NaCu2VSe4 [P-42m] by PBEsol -> elastic constant C11 59.72 GPa, elastic constant C12 12.82 GPa, elastic constant C13 7.00 GPa, elastic constant C33 31.86 GPa, elastic constant C44 -1.07 GPa
InAlPBi [P-4m2] by LDA -> elastic constant C44 30.86 GPa, Poisson's ratio (Hill average) 0.312, longitudinal speed of sound in a polycrystal 3.941 km/s, transverse speed of sound in a polycrystal 2.061 km/s, elastic Debye temperature 227.7 K
Li₂BrClF₈ [P-4] by PBEsol -> electron effective mass 3.53 electron masses
Sr₄SnTe₅ [I4/mmm], -0.75% strain applied along the [001] axis by r²SCAN -> energy relative to the unstrained cell 0.559 meV/atom, uniaxial stress, positive in tension -0.660 GPa
Cu2Al2SSe3 [C2] by LDA -> lowest optical phonon at the zone centre (negative if imaginary) 55.21 cm⁻¹
molybdenum trioxide [R-3c] by MS-PBEl (remark: doubtful: it includes the strain energy of another functional's geometry) -> formation energy -1.72 eV per atom; vs experimental value: MoO3 (Pnma): formation enthalpy -756 kJ/mol (298 K)
In3Al2P3As2 [R3m] by r2SCAN+rVV10 (remark: doubtful: it includes the strain energy of another functional's geometry) -> formation energy -0.45 eV per atom
CdZnGe₂Sb₄ [I-4] by PET-OMat-S (machine-learned potential) -> shear modulus (Hill average) 16.27 GPa, Young's modulus (Hill average) 43.15 GPa, elastic constant C11 52.58 GPa, elastic constant C12 33.99 GPa, elastic constant C13 35.36 GPa, elastic constant C33 58.69 GPa
Ta₂WSnS₈ [P3m1] by vdW-DF3-opt2 -> density of states within about 0.4 eV of the Fermi level 0.389 states/eV per atom
NaLi₃Sr₂S₄ [Cm] by HSE06 -> theoretical smallest direct gap 4.482 eV
LaMo₂Si₂C [P4/mmm], under uniaxial strain of +2.4% in the [110] direction, other dimensions fixed by PBEsol (remark: without LO-TO splitting) -> highest zone-center phonon 510 cm⁻¹
CdAlAsSe [R3m] by M06-2X -> theoretical smallest direct gap 4.245 eV
Ti₃GaC [Cmcm] by r²SCAN -> formation energy -0.79 eV per atom
CaSrSTe [R3m] by r²SCAN -> formation energy -2.18 eV per atom
KCdSb [P6₃/mmc] by PET-OMAD-S+D3(BJ) (machine-learned potential) -> volume 31.3 Å³ per atom
ZnInF₆ [R-3] by r2SCAN+D3(BJ) -> formation energy -2.29 eV per atom